First-principles data

- ZrB12 [Fm-3m, no. 225], biaxial ε∥ = -1.2%, (111) plane: r²SCAN lowest optical phonon at the zone centre (negative if imaginary) 191.1 cm⁻¹
- MnRhCoGe [F-43m, no. 216]: DFT-LDA Poisson's ratio (Hill average) 0.350, longitudinal speed of sound in a polycrystal 5.881 km/s, transverse speed of sound in a polycrystal 2.825 km/s, elastic Debye temperature 411.4 K
- cubic PbHfO3 [Pm-3m]: RPA@r2SCAN formation energy -2.73 eV/atom
- ScZr2In3 [Cmmm, no. 65], biaxial ε∥ = -1.2%, (010) plane: GGA-PBEsol volume 21.0 Å³/atom
- TiTa2CoAl8 [Pmm2, no. 25]: r²SCAN lattice constant a 3.908 Å, lattice constant b 3.925 Å, lattice constant c 11.79 Å, density 6.288 g/cm³, mean distance to the nearest neighbour 2.644 Å
- SiSe2 [P2_1/c, no. 14]: DFT-LDA computed smallest direct gap 2.194 eV
- TlRbSn2O3 [R-3m]: MACE-MPA-0 (machine-learned potential) shear modulus (Hill average) 12.05 GPa, Young's modulus (Hill average) 29.63 GPa, elastic constant C11 64.35 GPa, elastic constant C12 13.31 GPa, elastic constant C13 1.39 GPa, elastic constant C33 24.89 GPa
- MgSnO3 [Cmcm]: DD-RSH-CAM computed smallest direct gap 5.113 eV